compound; symmetry; case; theory; remark; result
ordered In0.25Ga0.75As0.375P0.125Sb0.5; Fmm2; -; PBEsol; -; formation energy per atom -0.17 eV/atom
ThCr2Si2-type SrCo2Si2; -; -; OFR2; -; density of states N(E) averaged over approximately E_F ± 0.2 eV 0.398 states/eV per atom
K3CrH6; Fm-3m; (110) surface, 5.9 Å film; r2SCAN+rVV10; -; magnetic moment 0.30 μB/atom
H2 S1 Se1 Y2(11-20) slab; P-3m1; 3.8 Å film; r²SCAN; -; E_vac − E_VBM 5.97 eV
Ta4Rh5In; P4/mmm; (110) surface, 8.1 Å film; HSE06; -; density of states N(E) averaged over approximately E_F ± 0.2 eV 0.618 states/eV per atom
In4GaAs4Sb; Cm; -; MACE-MPA-0+D3(BJ) (machine-learned potential); -; formation energy per atom -0.16 eV/atom
Co1 In2(010) slab; Fddd; 7.0 Å film; r²SCAN; -; "density of states N(E) averaged over approximately E_F ± 0.2 eV 0.434 states/eV per atom; spin polarisation near the Fermi level -23.85 %; largest on-site spin moment 1.675 μB"
Au1 Ga1 Te2; I-42d; -; r²SCAN; -; "lattice parameter a 6.268 Å; unit-cell parameter c 12.25 Å"
Ti1 W4(100) slab; I4/m; 10.6 Å film; HSE06; -; density of states N(E) averaged over approximately E_F ± 0.2 eV 0.523 states/eV per atom
Zr4CuN2; P21/m; W substituting for Zr (16-fold site), 1 in 16; HISS; -; density of states N(E) averaged over approximately E_F ± 0.4 eV 0.270 states/eV per atom
CaCu2Zn2; I4/mmm; Ga substituting for Zn, 1 in 10; MS-B86bl; -; density of states N(E) averaged over approximately E_F ± 0.4 eV 0.422 states/eV per atom
Ba2 Fe1 O6 Sc1; Fm-3m; neutral vacant Sc site, 40-atom cell; N12; not the ground state; "total spin magnetic moment of the cell 15 μB; largest on-site spin moment 2.090 μB"